## magnesium tin nitride (space group R-3m)
r²SCAN+rVV10 results
magnetic moment: 0.00 μB per atom

## Fe2O(O2)2 (space group I422), (110) surface
r²SCAN+U results
valence band maximum below the vacuum level: 6.60 eV

## gamma-silver iodide
r²SCAN+rVV10 results
enthalpy of formation: -0.25 eV atom⁻¹
experiment: formation enthalpy = -14.91 kcal/mol (zinc blende (γ))

## Te2SO3 (space group Pmn21)
r²SCAN+rVV10 results
enthalpy of formation: -0.73 eV atom⁻¹

## Mo2Zn3N4 (space group P63mc)
r²SCAN results
V/N: 11.0 A^3/atom

## Sn7Cd2 (space group P-43m)
r²SCAN+rVV10 results
V/N: 32.5 A^3/atom

## BeYbCl4 (space group Pnna)
HSE results
V/N: 22.5 A^3/atom

## Sn2Zn3Pt2 (space group P63/mmc), spin-unpolarized
r²SCAN results
enthalpy of formation: -0.47 eV atom⁻¹

## MoCrSc2N5 (space group P63/mmc)
r²SCAN results
ρ_calc: 5.28 g/cm³
formation energy with respect to competing phases: 366 meV atom⁻¹
atomization energy per atom: 5.52 eV atom⁻¹
D(EF): 0.45 per eV per atom

## RuTiO3 (space group R3c)
r²SCAN+U results
ρ_calc: 6.37 g/cm³

## scandium(III) selenide (space group Fddd)
G0W0 with spin-orbit coupling results
calculated band-gap energy: 1.89 eV
experiment: band gap = 2.13 eV

## Pt2CoFe6(1 0 7) (space group I4/mmm)
r²SCAN results
surface energy: 2.13 J m-2